{"compound": "orthorhombic CdPI", "space_group": "Cmcm", "method": "DFT (LDA)", "remark": "doubtful: it includes the strain energy of another functional's geometry", "formation energy [eV per atom]": -0.36}
{"compound": "orthorhombic BrI", "space_group": "Cmcm", "method": "rev-vdW-DF2", "remark": "doubtful: it relaxed to a cell whose proportions differ from the given one's by over 8%", "hole mass (harmonic mean over directions) [m_e]": 0.433}
{"compound": "ScCrO4", "space_group": "I41/amd", "system": "spins ferromagnetic", "method": "SCAN", "density of states within about 0.4 eV of the Fermi level [states/eV per atom]": 0.306, "spin polarisation near the Fermi level [%]": 99.90, "largest spin moment on one atom [μB]": 1.021}
{"compound": "Pb2Hg3SSe4", "space_group": "R3m", "method": "DFT (r2SCAN)", "hole mass (harmonic mean over directions) [m_e]": 0.675}
{"compound": "tetragonal MnAgIn₂Te₄", "space_group": "I4̄2m", "system": "ε_biax = +1.5% in the (001) plane", "method": "DFT-PBEsol", "net magnetic moment [μB per atom]": 0.52}
{"compound": "tetragonal Fe₃Al", "space_group": "I4/mmm", "system": "ε_biax = -3% in the (001) plane, all other strains zero", "measured": "unstrained Fe3Al (Fm-3m): saturation moment per atom 1.3 μB", "method": "DFT (r2SCAN)", "net magnetic moment [μB per atom]": 1.62}
{"compound": "rhombohedral Ga", "space_group": "R3̄m", "system": "ε_biax = -1.5% in the (0001) plane", "method": "DFT-PBEsol", "remark": "doubtful", "energy relative to the unstrained cell [meV/atom]": 3.642}
{"compound": "trigonal Ba₂AlGaSn₂H₂", "space_group": "P3m1", "method": "DFT (r2SCAN)", "volume [Å³ per atom]": 24.4}
{"compound": "monoclinic HfSe₃", "space_group": "P2₁/m", "method": "rev-vdW-DF2", "volume [Å³ per atom]": 23.4}
{"compound": "rhombohedral Cu₂Cr₃SbSe₈", "space_group": "R3̄m", "system": "parallel spins", "method": "hybrid DFT (HSE06)", "net magnetic moment [μB per atom]": 0.62}
{"compound": "tetragonal Ru₈Si", "space_group": "I4/mmm", "system": "+2.4% strain along the [110] axis, no transverse cell relaxation", "method": "DFT (r2SCAN)", "computed band gap [eV]": 0.00}
{"compound": "Lu3HfN4", "space_group": "Cmmm", "method": "PET-OMAD-S (machine-learned potential)", "shear modulus (Hill average) [GPa]": 152.1, "Young's modulus (Hill average) [GPa]": 369.9, "Poisson's ratio (Hill average)": 0.215, "longitudinal speed of sound in a polycrystal [km/s]": 5.717, "transverse speed of sound in a polycrystal [km/s]": 3.443, "elastic Debye temperature [K]": 491.3}